Simulation summary

[DFT-r2SCAN] Cs2ReF6 (cesium hexafluororhenate(IV)) in #164: Re quadrupolar coupling constant CQ (absolute value) = 258 MHz, frequency of the uppermost Re NQR line = 77.4 MHz, main component Vzz of the EFG tensor at F = 10.6 ×10²¹ V/m², η of the EFG at F = 0.06
[DFT-r2SCAN] Y4Ga3Si in #25: μ_0M_s = 0.077 T, spin polarization at EF = 7 %
[DFT-r2SCAN] Cu2Ag5Au5 in #12: ε1 at 633 nm = -13, imaginary part of the relative permittivity at 633 nm = 2.8
[DFT-r2SCAN] Pt7SnSi2 in #139: n(Si 3p) per atom summed over filled states = 2.8, barycentre of the filled part of the Si 3p band referenced to the Fermi energy = -5.51 eV